Computed values

Formula	Symmetry	System	Method	Result
WPtAu	P4/nmm	(101) surface, 8.1 Å film	GGA-PBEsol	near-Fermi-level density of states (DOS, window half-width ≈ 0.2 eV) 0.655 states/eV per atom
ScHfCoZn	P4mm, #99	-	GGA-PBEsol	near-Fermi-level density of states (DOS, window half-width ≈ 0.2 eV) 0.817 states/eV per atom; mean Fermi velocity ⟨v_F⟩ 3.017 10⁵ m/s; spin polarization around the Fermi energy -9.90 %; Voigt–Reuss–Hill shear modulus 47.50 GPa; Hill-averaged Young's modulus 125.4 GPa; C11 170.8 GPa
TaWS2Se2	Cm, #8	two-dimensional crystal, 3-layer	optB88-vdW	near-Fermi-level density of states (DOS, window half-width ≈ 0.2 eV) 0.484 states/eV per atom
TaSi2C3(11-20) surface	P3m1, #156	film thickness 8.5 Å	GGA-PBEsol	near-Fermi-level density of states (DOS, window half-width ≈ 0.2 eV) 0.392 states/eV per atom